Computed values

1. Br2I2InPbTl (Cm): HSE06 density 5.493 g/cm³, mean distance to the nearest neighbour 3.190 Å, lattice constant a 16.74 Å, lattice constant b 4.482 Å, lattice constant c 8.245 Å, β of the conventional cell 113.3 °
2. AuRbSSe (Pmc21): r²SCAN density 5.753 g/cm³, mean distance to the nearest neighbour 2.678 Å, lattice constant a 3.630 Å, lattice constant b 7.927 Å, lattice constant c 7.893 Å, mean distance from S to its 2 nearest neighbours 2.389 Å
3. C4Hf2Nb3Ta (C2): r²SCAN density 10.38 g/cm³, mean distance to the nearest neighbour 2.201 Å, lattice constant a 5.419 Å, lattice constant b 9.862 Å, lattice constant c 5.417 Å, β of the conventional cell 107.1 °
4. Al3GaGe4Pt4 (P-43m): r²SCAN density 9.681 g/cm³, mean distance to the nearest neighbour 2.561 Å, lattice constant a 5.939 Å, mean distance from Ga to its 4 nearest neighbours 2.605 Å, mean distance from Al to its 4 nearest neighbours 2.561 Å
5. Cu2Hf3Rh4Zr3 (I4/mmm): r²SCAN density 10.79 g/cm³, mean distance to the nearest neighbour 2.815 Å, lattice constant a 4.643 Å, lattice constant c 19.24 Å, mean distance from Hf to its 8 nearest neighbours 2.821 Å, mean distance from Zr to its 8 nearest neighbours 2.821 Å
6. TaTiMo10 (P-1): r²SCAN density 10.41 g/cm³, mean distance to the nearest neighbour 2.714 Å, lattice constant a 5.244 Å, lattice constant b 5.246 Å, lattice constant c 7.055 Å, mean distance from Ti to its 8 nearest neighbours 2.747 Å
7. Al2InSrZn (Imm2): r²SCAN density 4.737 g/cm³, mean distance to the nearest neighbour 2.770 Å, lattice constant a 4.404 Å, lattice constant b 4.413 Å, lattice constant c 11.61 Å, mean distance from the Al site to its first shell of neighbours 2.734 Å
8. CaSe2SnSr2Te2 (P2/m): r²SCAN density 4.799 g/cm³, mean distance to the nearest neighbour 3.155 Å, lattice constant a 7.792 Å, lattice constant b 4.501 Å, lattice constant c 7.823 Å, β of the conventional cell 109.6 °